Compound  Space group  Case  Functional  Remark  Result  expt.
W2Se3Te  R3m  -  HSE06  -  calculated smallest direct gap 1.361 eV; hole effective mass m$_{h}$* harmonically averaged over directions 0.869 mₑ  -
UAu2Si2  I4/mmm  -  MACE-MPA-0 (machine-learned potential)  -  mean atomic volume 19 Å3/atom  -
Mg6GeO8  Fm-3m  +1.6% biaxial strain in the (001) plane  rigid-ion Morse (force field)  -  strain energy 3.949 meV/atom; average in-plane normal stress (+ tensile, − compressive) 3.754 GPa  -
GeSe$_{2}$  P4$_{1}$2$_{1}$2  +1.5% shear strain between [100] and [001]  PBEsol  -  calculated bandgap energy 0.9 eV  unstrained GeSe2 (amorphous): optical gap = 2.18 eV (298 K, Tauc gap)
Al$_{6}$AgNi$_{3}$Pt$_{2}$  Amm2  -  PET-OMat-S (machine-learned potential)  without LO-TO splitting  highest optical phonon frequency at Γ 357 cm^-1  -
CoVTa$_{5}$Sb  Pmm2  -  SevenNet-l3i5 (machine-learned potential)  -  G$_{VRH}$ 62.92 GPa; E$_{VRH}$ 170.2 GPa; Poisson's ratio (Voigt–Reuss–Hill average) 0.352; polycrystalline P-wave velocity 4.476 km s⁻¹; transverse sound velocity v$_{t}$ of the polycrystalline aggregate 2.137 km s⁻¹; Debye temperature derived from elastic moduli 277.6 K  -
PbV$_{3}$C  Cmcm  -  r2SCAN  -  crystallographic density D$_{x}$ 8.617 g cm⁻³; mean nearest-neighbour (NN) spacing 2.179 Å; a-axis length 3.140 Å; b-axis lattice constant 11.60 Å; unit cell dimension c 7.876 Å; ⟨d⟩ from the Pb site to its 8 NNs 2.874 Å  -
TiMg$_{6}$O$_{8}$  Fm-3m  -1% uniaxial strain along [001]  rigid-ion Morse (force field)  -  strain energy 0.575 meV/atom; uniaxial stress (+ tensile, − compressive) -1.804 GPa  -
Mg2Al2O5  P63/mmc  -  PBEsol  -  E$_{form}$ -2.9 eV per atom  -
AlPt$_{2}$CaSi  P4/nmm  -  PBEsol  without LO-TO splitting  highest optical phonon frequency at Γ 367 cm^-1  -
YBaLiICl$_{5}$  P1  on the lattice of LiBaBiICl5  HSE06  -  calculated smallest direct gap 5.374 eV  -
AgLi$_{2}$NaI$_{4}$  Aem2  -  PBEsol  -  bulk modulus 17 GPa  -
VHf  Pm-3m  spins up-up-down-down  LDA  -  net magnetic moment μ 0.0 μ_B/atom  -
C$_{7}$H$_{5}$Br$_{2}$NO$_{2}$  P-1  at 2 GPa  r²SCAN+D3(BJ)  -  maximum first-shell O–neighbour separation r$_{max}$ 1.003 Å; volumetric strain -10.56 %  -
SnCu$_{3}$Pt$_{4}$  I4/mmm  -  SG4  -  mean atomic volume 14 Å3/atom  -
Si$_{7}$GeSn$_{6}$  Imm2  -  MACE-MPA-0 (machine-learned potential)  without LO-TO splitting  highest optical phonon frequency at Γ 360 cm^-1  -